Simulation summary

* KRbLaYTe4 (space group P2/m, no. 10): HSE06 hybrid DFT (remark: doubtful: it includes the strain energy of another functional's geometry) mixing enthalpy with respect to P2/m Rb2LaYTe4 and P2/m K2LaYTe4 6.275 meV atom⁻¹